First-principles data

A vacancy of Si next to interstitial H in diamond cubic Si [Fd-3m] (charge -1, C3v symmetry, atom: the defect's H, with 1 Si as neighbours) was studied in DFT-r2SCAN (remark: the ground state's spin is unsure), where its on-site force constant along the stiffest axis (all other atoms fixed) equals 16.5 eV/Å², its on-site force constant along the intermediate principal axis (all other atoms fixed) equals 1.09 eV/Å², its self-force constant along the softest principal axis with the rest of the lattice frozen equals 1.08 eV/Å² and its EZP(H) − EZP(D) in the harmonic approximation equals 57 meV.
Within DFT-r2SCAN, the H_i-H_i complex in 4H-SiC (4H polytype, charge 0, C3v symmetry, atom: one of the defect's two H, with 1 H as neighbours) is found to have an on-site force constant along the stiffest axis (all other atoms fixed) of 33.4 eV/Å², an on-site force constant along the intermediate principal axis (all other atoms fixed) of 1.89 eV/Å², a self-force constant along the softest principal axis with the rest of the lattice frozen of 1.83 eV/Å² and an EZP(H) − EZP(D) in the harmonic approximation of 69 meV.
Within DFT-r2SCAN, the N_O-V_O complex in HfZrO4 [Pc, no. 7] (polar orthorhombic phase, Hf and Zr in alternate (001) planes, charge +3, at a 3-fold site of O, C1 symmetry, atom: the defect's N, with 1 O, 2 Hf and 1 Zr as neighbours) is found to have an on-site force constant along the stiffest axis (all other atoms fixed) of 25.4 eV/Å², an on-site force constant along the intermediate principal axis (all other atoms fixed) of 13.2 eV/Å² and a self-force constant along the softest principal axis with the rest of the lattice frozen of 6.65 eV/Å².
Within DFT-r2SCAN, the H_i-H_i complex in monoclinic HfO2 [P21/c, no. 14] (charge 0, C1 symmetry, atom: one of the defect's two H, with 1 H and 1 Hf as neighbours) is found to have an on-site force constant along the stiffest axis (all other atoms fixed) of 36.1 eV/Å², an on-site force constant along the intermediate principal axis (all other atoms fixed) of 3.97 eV/Å², a self-force constant along the softest principal axis with the rest of the lattice frozen of 0.82 eV/Å² and an EZP(H) − EZP(D) in the harmonic approximation of 72 meV.
The point defect Si_Ga in wurtzite GaN (charge +1, C3v symmetry, atom: the defect's Si, with 4 N as neighbours) was studied in DFT-r2SCAN, where its on-site force constant along the stiffest axis (all other atoms fixed) equals 30.1 eV/Å², its on-site force constant along the intermediate principal axis (all other atoms fixed) equals 29.9 eV/Å² and its self-force constant along the softest principal axis with the rest of the lattice frozen equals 28.7 eV/Å².
The Al_In-C_O complex in bixbyite In2O3 [Ia-3, no. 206] (charge +4, C1 symmetry, atom: the defect's Al, with 3 O, 1 C and 2 In as neighbours) was studied in DFT-r2SCAN (remark: further local modes may be missing), where its on-site force constant along the stiffest axis (all other atoms fixed) equals 31.9 eV/Å², its on-site force constant along the intermediate principal axis (all other atoms fixed) equals 30.3 eV/Å² and its self-force constant along the softest principal axis with the rest of the lattice frozen equals 20.6 eV/Å².
Within DFT-r2SCAN, the C_Al-V_O complex in alpha-Al2O3 [R-3c, no. 167] (charge +3, C1 symmetry, atom: the defect's C, with 3 O as neighbours) is found to have an on-site force constant along the stiffest axis (all other atoms fixed) of 73.9 eV/Å², an on-site force constant along the intermediate principal axis (all other atoms fixed) of 69.9 eV/Å² and a self-force constant along the softest principal axis with the rest of the lattice frozen of 22.4 eV/Å².
The point defect N_i in monoclinic ZrO2 [P21/c, no. 14] (charge -1, at a 3-fold site of O, C1 symmetry, atom: the defect's N, with 1 O and 3 Zr as neighbours) was studied in DFT-r2SCAN (remark: the structure may be metastable in r2SCAN), where its on-site force constant along the stiffest axis (all other atoms fixed) equals 24.9 eV/Å², its on-site force constant along the intermediate principal axis (all other atoms fixed) equals 20.0 eV/Å² and its self-force constant along the softest principal axis with the rest of the lattice frozen equals 11.9 eV/Å².
Within DFT-r2SCAN, the O_i-O_i complex in alpha-Ge (at the measured lattice, charge 0, Cs symmetry, atom: one of the defect's two O, with 2 Ge as neighbours) is found to have an on-site force constant along the stiffest axis (all other atoms fixed) of 33.4 eV/Å², an on-site force constant along the intermediate principal axis (all other atoms fixed) of 11.8 eV/Å² and a self-force constant along the softest principal axis with the rest of the lattice frozen of 1.43 eV/Å².
The Be_C-H_i complex in C [Fd-3m, no. 227] (charge -1, Cs symmetry, atom: the defect's H, with 1 C and 1 Be as neighbours) was studied in DFT-r2SCAN, where its on-site force constant along the stiffest axis (all other atoms fixed) equals 28.4 eV/Å², its on-site force constant along the intermediate principal axis (all other atoms fixed) equals 13.5 eV/Å², its self-force constant along the softest principal axis with the rest of the lattice frozen equals 3.56 eV/Å² and its EZP(H) − EZP(D) in the harmonic approximation equals 99 meV.
Within DFT-r2SCAN, C on O's site in alpha-quartz SiO2 [P3221] (charge -2, C1 symmetry, atom: the defect's C, with 3 Si as neighbours) is found to have an on-site force constant along the stiffest axis (all other atoms fixed) of 46.5 eV/Å², an on-site force constant along the intermediate principal axis (all other atoms fixed) of 39.4 eV/Å² and a self-force constant along the softest principal axis with the rest of the lattice frozen of 7.17 eV/Å².
Within DFT-r2SCAN, the Li_Ga-N_O complex in β-Ga2O3 (charge 0, at a 6-fold site of Ga and a 3-fold site of O, C1 symmetry, atom: the defect's Li, with 5 O as neighbours) is found to have an on-site force constant along the stiffest axis (all other atoms fixed) of 5.76 eV/Å², an on-site force constant along the intermediate principal axis (all other atoms fixed) of 4.34 eV/Å² and a self-force constant along the softest principal axis with the rest of the lattice frozen of 3.04 eV/Å².
The N_Se-H_i complex in zinc-blende ZnSe [F-43m, no. 216] (charge 0, C3v symmetry, atom: the defect's H, with 1 N as neighbours) was studied in DFT-r2SCAN, where its on-site force constant along the stiffest axis (all other atoms fixed) equals 39.0 eV/Å², its on-site force constant along the intermediate principal axis (all other atoms fixed) equals 2.31 eV/Å², its self-force constant along the softest principal axis with the rest of the lattice frozen equals 2.31 eV/Å² and its EZP(H) − EZP(D) in the harmonic approximation equals 85 meV.
Within DFT-r2SCAN, the C_N-H_i complex in β-Si3N4 [P63/m, no. 176] (charge 0, Cs symmetry, atom: the defect's H, with 1 C as neighbours) is found to have an on-site force constant along the stiffest axis (all other atoms fixed) of 29.6 eV/Å², an on-site force constant along the intermediate principal axis (all other atoms fixed) of 4.65 eV/Å², a self-force constant along the softest principal axis with the rest of the lattice frozen of 3.36 eV/Å² and an EZP(H) − EZP(D) in the harmonic approximation of 87 meV.
Within DFT-r2SCAN, the H_i-H_i complex in molybdenite (MoS2) [P63/mmc, no. 194] (2H polytype, at the measured lattice, charge 0, Ci symmetry, atom: the other of the defect's two H, with 1 H as neighbours) is found to have an on-site force constant along the stiffest axis (all other atoms fixed) of 31.9 eV/Å², an on-site force constant along the intermediate principal axis (all other atoms fixed) of 1.26 eV/Å², a self-force constant along the softest principal axis with the rest of the lattice frozen of 0.73 eV/Å² and an EZP(H) − EZP(D) in the harmonic approximation of 57 meV.
The P_Ge-H_i complex in zinc-blende SiGe (an ordered alloy, charge 0, C3v symmetry, atom: the defect's H, with 1 Si as neighbours) was studied in DFT-r2SCAN, where its on-site force constant along the stiffest axis (all other atoms fixed) equals 12.4 eV/Å², its on-site force constant along the intermediate principal axis (all other atoms fixed) equals 2.47 eV/Å², its self-force constant along the softest principal axis with the rest of the lattice frozen equals 2.44 eV/Å² and its EZP(H) − EZP(D) in the harmonic approximation equals 62 meV.